- NaAsNF (space group R3m): DFT-r2SCAN D_calc 4.216 g/cm³, mean nearest-neighbour (NN) spacing 2.082 angstrom, unit-cell edge length a 3.108 angstrom, unit cell dimension c 18.50 angstrom, mean F-site bond distance (CN = 6) 2.444 angstrom
- NaHMn2O5 (space group Cm): DFT-PBE (remark: not the ground state) D_calc 3.407 g/cm³, mean nearest-neighbour (NN) spacing 1.729 angstrom, unit-cell edge length a 19.21 angstrom, cell length b 3.804 angstrom, unit cell dimension c 2.862 angstrom, lattice angle β of the conventional cell 94.52 degrees
- Zn3InAlO6 (space group R3m): DFT-r2SCAN D_calc 5.488 g/cm³, mean nearest-neighbour (NN) spacing 1.979 angstrom, unit-cell edge length a 3.301 angstrom, unit cell dimension c 41.75 angstrom, mean Al-site bond distance (CN = 6) 2.090 angstrom
- LaScO3 (space group P3m1): DFT-PBE D_calc 5.524 g/cm³, mean nearest-neighbour (NN) spacing 2.243 angstrom, unit-cell edge length a 3.730 angstrom, unit cell dimension c 17.35 angstrom, mean radius of the first coordination shell around the scandium site 2.215 angstrom [observed: LaScO3 (perovskite, Pnma): density = 5.786 g/cm³ (from unit-cell volume)]
- In4TeSeS2 (space group P3m1), P3m1 configuration, 0% heteroatomic pairs: PBE+D3(BJ) D_calc 5.188 g/cm³, mean nearest-neighbour (NN) spacing 2.649 angstrom, unit-cell edge length a 4.033 angstrom, unit cell dimension c 33.17 angstrom
- Pb3Si3N8 (space group P-6): DFT-PBEsol D_calc 7.075 g/cm³, mean nearest-neighbour (NN) spacing 1.854 angstrom, unit-cell edge length a 8.334 angstrom, unit cell dimension c 3.191 angstrom, mean Pb-site bond distance (CN = 4) 2.132 angstrom
- TiMo3N4 (space group P-6m2): DFT-PBEsol D_calc 8.373 g/cm³, mean nearest-neighbour (NN) spacing 2.130 angstrom, unit-cell edge length a 2.827 angstrom, unit cell dimension c 11.23 angstrom, mean Ti-site bond distance (CN = 6) 2.135 angstrom
- Ba4As3 (space group I-43d), -1.5% axial strain in the [001] direction: DFT-PBEsol D_calc 5.456 g/cm³, mean nearest-neighbour (NN) spacing 3.247 angstrom, minimum first-shell coordination distance d_min of Ba 3.240 angstrom, longest Ba–neighbour distance in the first coordination sphere 3.798 angstrom, ⟨ε_⊥⟩ 0.346 %